First-principles data

Crystal & System & Functional & Shortest bond from adsorbate Si to surface Cu [angstrom] & Shortest bond from adsorbate N to surface Cu [angstrom] & Shortest bond from adsorbate H to surface Cu [angstrom] & Largest Δd(Si-H) on adsorption [angstrom] & Largest Δd(Si-N) on adsorption [angstrom] & Largest Δd(C-N) on adsorption [angstrom] \\
\hline
SiH3(NEt2) adsorbed on bare Cu(111) & coverage 1.14 per nm², intact & r2SCAN+rVV10 & 2.32 & 2.22 & 1.62 & 0.185 & 0.074 & 0.026 \\